First-principles data

We ran HSE06 (VASP) on O* on Au(111) and found that its E$_{ad}$ of O at 1/4 ML coverage is 0.421 eV and its work function change at 1/4 ML is 0.63 eV.
When model 2 of the (11$\bar{2}$3) boundary between Ru grains with the most tightly packed atom removed is calculated with PET-MAD (a learned potential), the average segregation energy per defect is -2.15 eV, the γ$_{GB}$ is 1.86 J/m^2 and the excess volume is 0.277 Å.
When O* on the Re(0001)-supported Mo monolayer is calculated with RPA (VASP), the E$_{ad}$ of O at 1/4 ML coverage is -3.94 eV.
We ran LDA (SIESTA, on a learned potential's structure, single-ζ) on the S-doped Cu Σ17(410) grain boundary (dopants at both the spacious and the tight substitutional site) and found that its area-specific resistance (ASR) is 0.9131 fΩ m².
We ran LDA (Quantum ESPRESSO, on a learned potential's structure) on the Σ5(310) Cu GB interstitially co-doped with S at position 1 and O at position 3 and found that its average segregation energy per defect is -1.28 eV and its γ$_{GB}$ is -1.04 J/m^2.
When a (20-21) grain boundary in Ru with C in hole 1 is calculated with r2SCAN (our DFT code, on a learned potential's structure, coarse mesh), the average segregation energy per defect is -0.953 eV and the γ$_{GB}$ is 0.373 J/m^2.
When the O jump along Si³⁺–(CH$_{2}$)_O–Ge_Si (Ge replacing Si⁴⁺) at the SiO$_{2}$/Si(001) interface (model A, across, no. 1, θ(Si–O–Si) = 118°) is calculated with PET-MAD (a learned potential), the defect formation energy relative to the atom in c-Si is 1.22 eV and the migration energy barrier is 2.00 eV.
We ran DFT (r2SCAN) on the P-doped a-Ti$_{0.50}$(Si,Ge)0.50/Si$_{0.5}$Ge$_{0.5}$ contact (sample 4, dopant on Ge site 3 of the film, next to 4 Ti, 2 Ge and 1 Si) and found that its dopant-induced volume change is -1.37 Å^3, its residual energy (dopant removed) is 0.00097 eV and its magnitude of the volume change remaining once the dopant is removed is 0.49 Å^3.
When a-Ti$_{0.50}$Si$_{0.50}$/Si (contact sample 1, dopant: B_Si, plane 4, site 4, NN: 4 Si) is calculated with r2SCAN (our DFT code, on VASP's structure), the segregation energy relative to the bulk is -0.585 eV and the electron Schottky barrier shift Δφ$_{Bn}$ is 0.520 eV.
We ran r2SCAN (VASP, relaxed, force limit: 0.01) on Ga substituting for Si in atomic plane 4 of the interface between amorphous Ti$_{0.50}$(Si,Ge)0.50 and Si$_{0.5}$Ge$_{0.5}$ (site 1, coordinated by 2 Ge and 2 Si, sample 14) and found that its segregation energy relative to the bulk is -0.269 eV, its electron Schottky barrier shift Δφ$_{Bn}$ is 0.646 eV and its dopant-induced volume change is 0.953 Å^3.
We ran hybrid DFT (HSE06) on As migration along O-Si⁴⁺-S (S substituting for O) at the Si(110)/SiO$_{2}$ interface under -5.0% strain (model E, site 20, Si-O-Si angles 148° and 132°) and found that its defect formation energy relative to the atom in c-Si is 4.53 eV and its final-state energy relative to the initial state of the hop is -1.07 eV.
We ran r2SCAN (VASP) on oxygen on a monolayer of Tc on Os on Pd(111) at +4% strain and found that its E$_{ad}$ of O at 1/4 ML coverage is -4.01 eV, its O adsorption energy (θ = 1/4 → 1/2 ML) is -3.79 eV and its incremental adsorption energy of O from 1/2 to 1 ML coverage is -3.34 eV.
We ran HSE06 (VASP, on relaxed structures, arrangements: 3) on the Si jump along the C–O–Si(IV) linkage at the -2.0%-strained Si(001)–SiO$_{2}$ interface (C on the Si(III) site, model A, crossing no. 5, Si–O–Si angle of 134°) and found that its defect formation energy relative to the atom in c-Si is 2.12 eV and its final-state energy relative to the initial state of the hop is 1.31 eV.
We ran PET-MAD (a learned potential) on O hopping along Si⁰-Si³⁺-O at a Si(110)/SiO2 interface, model H (entry 52: Si-Si 2.31 Å, Si-O-Si 146°) at +1.0% strain with charge +1 and found that its ΔE$_{f}$ referenced to the atom in the Si crystal and the host at the same charge q is -1.32 eV and its final-state energy relative to the initial state of the hop is 5.31 eV.
When Al substituting for Si in plane 2 (site 1, 4 Si neighbors) at the a-Ti$_{0.50}$Si$_{0.50}$/Si interface, wide sample 3 is calculated with PET-MAD (a learned potential, unrelaxed), the segregation energy relative to the bulk is -0.662 eV.
We ran a tunnelling model on HSE06+SOC on Sb_Ge at film site 17 of the a-Ti$_{0.50}$(Si,Ge)0.50/Si$_{0.5}$Ge$_{0.5}$ contact (wide sample 3, neighbors: 5 Ti, 1 Ge, 3 Si) and found that its log₁₀ of contact resistivity ρ$_{c}$ in Ω-cm² is -8.78.
When the Ga-doped a-Ti$_{0.50}$Si$_{0.50}$/Si contact (sample 15, dopant on Si site 7 in the film, coordination 7 Ti + 1 Si) is calculated with r2SCAN (our DFT code, on VASP's structure), the segregation energy relative to the bulk is -0.704 eV and the electron Schottky barrier shift Δφ$_{Bn}$ is 0.00183 eV.
We ran PET-OMATPES (a learned potential) on a Σ19(331) grain boundary in Co with F for its roomy atom and found that its average segregation energy per defect is -2.54 eV, its γ$_{GB}$ is -1.65 J/m^2 and its excess volume is 0.905 Å.
We ran PET-MAD (a learned potential) on oxygen on a monolayer of Al on Pt on Al(111) at +2% strain and found that its E$_{ad}$ of O at 1/4 ML coverage is -5.39 eV, its O adsorption energy (θ = 1/4 → 1/2 ML) is -5.83 eV, its incremental adsorption energy of O from 1/2 to 1 ML coverage is -6.39 eV and its perpendicular O vibrational frequency at 1/4 ML is 367 cm-1.
We ran r2SCAN (our DFT code) on O2 on Pd(111), with oxygen at 3/8 ML, beside the pair and found that its E$_{a}$ for O$_{2}$ dissociation is 1 eV, its O$_{2}$ dissociative adsorption energy E$_{ads}$ is -0.223 eV and its work function before O$_{2}$ adsorption is 6.07 eV.
We ran a tunnelling model on HSE06+SOC on As for Si in plane 1 (site 1, with 3 Ti, 2 Ge and 1 Si as neighbours) at a contact of amorphous Ti0.62(Si,Ge)0.38 on Si0.5Ge0.5, sample 3 and found that its log₁₀ of contact resistivity ρ$_{c}$ in Ω-cm² is -8.83.
We ran a tunnelling model on HSE06+SOC on a-Co$_{0.50}$Si$_{0.50}$/Si (contact sample 2, dopant: Se_Si, plane 2, site 1, NN: 4 Si) and found that its log₁₀ of contact resistivity ρ$_{c}$ in Ω-cm² is -9.33.
We ran BEEF-vdW (VASP, free layers: 2, layers: 4, spin orbit: False) on oxygen on W(110) at -4% strain and found that its E$_{ad}$ of O at 1/4 ML coverage is -3.91 eV and its O adsorption energy (θ = 1/4 → 1/2 ML) is -3.77 eV.
We ran DFT (r2SCAN) on the rhodium Σ11(113) boundary hosting phosphorus in interstitial void no. 2 and found that its average segregation energy per defect is -0.779 eV, its γ$_{GB}$ is -0.539 J/m^2, its excess volume is 1.18 Å and its area-specific resistance (ASR) is 0.6154 fΩ m².